Computed values

Q: What does MS2 give for cubic Zr4B3C (Pm-3m) (remark: doubtful: it includes the strain energy of another functional's geometry)?
A: The heat of formation is -0.50 eV per atom.